First-principles data

When a layer of AlIn3P2As2 on −0.5%-strained Ga3InAs4, starting with the anion plane is calculated with our DFT code (PBE) (remark: positive if it keeps its carrier in the second material), the conduction band edge discontinuity at the interface is 0.375 eV.
When cation-initiated Ga3InAs4 on germanium strained by +0.7% is calculated with VASP (PBE) (remark: positive if it keeps its carrier in the second material), the conduction band edge discontinuity at the interface is -0.324 eV.
When MgZn3Se3Te grown cation layer first on In2PAs strained by −0.3%, with As–Be pairs incorporated is calculated with our DFT code (LDA) (remark: positive if it keeps its carrier in the second material), the conduction band edge discontinuity at the interface is 0.251 eV.
When GaInPAs grown cation-first on Ga3InAs4 that is strained by +0.75% is calculated with our DFT code (PBE) (remark: positive if it keeps its carrier in the second material), the conduction band edge discontinuity at the interface is 0.211 eV.